Simulation summary

crystal & space group & system & theory & remark & result \\
\hline
Mo-Cu-Al compound Mo$_2$CuAl$_5$ & #123 & - & DFT-PBEsol & - & average DOS within approximately ±0.2 eV of the Fermi level 0.136 states/eV per atom \\
Hf-Co-Cu-Al compound HfCoCuAl & #25 & - & DFT-PBEsol & - & average DOS within approximately ±0.2 eV of the Fermi level 0.677 states/eV per atom; mean magnitude of the group velocity on the Fermi surface 3.746 10⁵ m/s \\
Fe2PtNi & C2/m & - & DFT-PBE & - & average DOS within approximately ±0.2 eV of the Fermi level 0.853 states/eV per atom; mean magnitude of the group velocity on the Fermi surface 3.115 10⁵ m/s; near-E$_F$ spin polarization -60.57 %; largest local spin magnetic moment μ$_{spin}$ 2.766 μ_B \\
AuSbS2 & R-3m & - & DFT-PBE & - & average DOS within approximately ±0.2 eV of the Fermi level 0.285 states/eV per atom; mean magnitude of the group velocity on the Fermi surface 6.414 10⁵ m/s \\
VP$_2$ (vanadium phosphide) & #191 & - & DFT (LDA) & - & average DOS within approximately ±0.2 eV of the Fermi level 0.930 states/eV per atom \\
Hf$_3$Zr$_2$N$_5$ (hafnium zirconium nitride) & #166 & +3% axial strain in the [010] direction & DFT-PBE & - & average DOS within approximately ±0.2 eV of the Fermi level 0.319 states/eV per atom; strain energy 11.59 meV/atom; uniaxial stress σ (positive in tension) 10.43 GPa \\
Sm-Ni-Fe-Sn compound SmNiFeSn$_2$ & #119 & - & DFT-PBEsol & - & average DOS within approximately ±0.2 eV of the Fermi level 2.592 states/eV per atom; near-E$_F$ spin polarization 60.91 %; largest local spin magnetic moment μ$_{spin}$ 5.436 μ_B \\
Hf$_2$TaTiSi$_4$ (hafnium tantalum titanium silicide) & #6 & - & DFT-PBEsol & - & average DOS within approximately ±0.2 eV of the Fermi level 0.415 states/eV per atom \\
SnZrSe$_4$ (tin zirconium selenide) & - & sheet & DFT-PBEsol & - & average DOS within approximately ±0.2 eV of the Fermi level 0.203 states/eV per atom \\
Au-Cu compound AuCu$_6$ & #166 & -1.5% axial strain in the [0001] direction & DFT (LDA) & - & average DOS within approximately ±0.2 eV of the Fermi level 0.297 states/eV per atom \\
Os & #194 & - & DFT-PBEsol & - & average DOS within approximately ±0.2 eV of the Fermi level 0.571 states/eV per atom; mean magnitude of the group velocity on the Fermi surface 7.996 10⁵ m/s \\
AgGaSeTe & #160 & - & r2SCAN+D3(BJ) & - & average DOS within approximately ±0.2 eV of the Fermi level 0.670 states/eV per atom; mean magnitude of the group velocity on the Fermi surface 4.729 10⁵ m/s \\
HfTi$_3$N$_4$ (hafnium titanium nitride) & #12 & - & r2SCAN+rVV10 & - & average DOS within approximately ±0.2 eV of the Fermi level 0.406 states/eV per atom \\
TaMoN2 & P63/mmc & +0.75% biaxial strain in the (10-10) plane & DFT-r2SCAN & - & average DOS within approximately ±0.2 eV of the Fermi level 0.252 states/eV per atom; strain energy 2.936 meV/atom; average of the two in-plane principal stresses (tension taken as positive) 6.077 GPa \\
PdPtSi$_2$ (palladium platinum silicide) & #31 & +1% biaxial strain parallel to (001) & DFT-PBE & - & average DOS within approximately ±0.2 eV of the Fermi level 0.262 states/eV per atom; strain energy 1.918 meV/atom; average of the two in-plane principal stresses (tension taken as positive) 2.178 GPa \\
Ru-Cu compound RuCu$_3$ & #123 & [110], [001] shear strain component = +3% & DFT-PBEsol & - & average DOS within approximately ±0.2 eV of the Fermi level 0.798 states/eV per atom; mean magnitude of the group velocity on the Fermi surface 4.245 10⁵ m/s; strain energy 3.520 meV/atom; shearing stress 3.147 GPa \\
NbMoO$_5$ (niobium molybdenum oxide) & #38 & - & DFT-r2SCAN & - & average DOS within approximately ±0.2 eV of the Fermi level 0.143 states/eV per atom; near-E$_F$ spin polarization 56.47 %; largest local spin magnetic moment μ$_{spin}$ 0.832 μ_B \\
ScAuGe (scandium gold germanide) & #186 & - & DFT-PBE & doubtful & average DOS within approximately ±0.2 eV of the Fermi level 0.186 states/eV per atom \\
ScNbC$_2$ (scandium niobium carbide) & #166 & - & rSCAN & - & average DOS within approximately ±0.2 eV of the Fermi level 0.140 states/eV per atom \\
TaNb4N5 & P-6m2 & - & DFT-PBE & - & average DOS within approximately ±0.2 eV of the Fermi level 0.102 states/eV per atom \\
InAuO (indium gold oxide) & #67 & at 1.5 GPa & PBE+D3(BJ) & doubtful & average DOS within approximately ±0.2 eV of the Fermi level 0.070 states/eV per atom \\
1T-TaSe$_2$ & #164 & +2% biaxial strain parallel to (0001) & optB88-vdW & - & average DOS within approximately ±0.2 eV of the Fermi level 0.665 states/eV per atom; mean magnitude of the group velocity on the Fermi surface 4.172 10⁵ m/s; strain energy 8.727 meV/atom; average of the two in-plane principal stresses (tension taken as positive) 2.788 GPa \\
Au-In compound AuIn & #123 & - & DFT-PBEsol & - & average DOS within approximately ±0.2 eV of the Fermi level 0.421 states/eV per atom \\
Cd4SnS3Te2 & I4mm & on the lattice of Pb4SnS3Te2 & DFT-PBE & - & average DOS within approximately ±0.2 eV of the Fermi level 0.157 states/eV per atom \\
SnMoSe4 & P-6m2 & +1.5% biaxial strain in the (0001) plane & LDA (VWN) & - & average DOS within approximately ±0.2 eV of the Fermi level 0.315 states/eV per atom \\
Ta-Al compound TaAl & #65 & - & revTPSS & - & average DOS within approximately ±0.2 eV of the Fermi level 0.364 states/eV per atom; mean magnitude of the group velocity on the Fermi surface 5.697 10⁵ m/s \\
BaZrAl8 & C2/m & +3.6% uniaxial strain along [010], other dimensions held & DFT-r2SCAN & - & average DOS within approximately ±0.2 eV of the Fermi level 0.362 states/eV per atom; uniaxial stress σ (positive in tension) 3.355 GPa \\
MoReSe4 & P-6m2 & - & DFT-PBE & - & average DOS within approximately ±0.2 eV of the Fermi level 0.543 states/eV per atom \\
Se & Pm-3m & - & optB86b-vdW & - & average DOS within approximately ±0.2 eV of the Fermi level 0.506 states/eV per atom; mean magnitude of the group velocity on the Fermi surface 15.72 10⁵ m/s; energy difference ΔE with respect to the P3221 phase 109.0 meV/atom \\
CaOsO$_2$S & #123 & - & RPBE & doubtful & average DOS within approximately ±0.2 eV of the Fermi level 0.421 states/eV per atom \\
Fe7Co & C2/m & +3% uniaxial strain along [001] & DFT-PBE & - & average DOS within approximately ±0.2 eV of the Fermi level 0.759 states/eV per atom; near-E$_F$ spin polarization 20.02 %; largest local spin magnetic moment μ$_{spin}$ 2.486 μ_B; strain energy 6.463 meV/atom; uniaxial stress σ (positive in tension) 6.045 GPa \\
NbSnS$_3$Se & #156 & - & r2SCAN+rVV10 & - & average DOS within approximately ±0.2 eV of the Fermi level 0.381 states/eV per atom \\